Computed values

We ran PBEsol on r2SCAN+rVV10 geometries on an unsupported (001) nanosheet comprising 6 cationic layers of m-ZrO₂ (P21/c) (Be-doped on Zr sites in a 2×1 cell, 1 Be and 1 O vacancy per 54 Å² cell, bare, dopants in the middle layers) (remark: not checked against measurements; the doped film is only metastable) and found that its Be solution energy with wurtzite BeO as the Be source and monoclinic ZrO₂ as the sink is 2.359 eV per Be and its magnitude of the dopant-induced change in the vacuum potential step across the slab is 0.25 eV.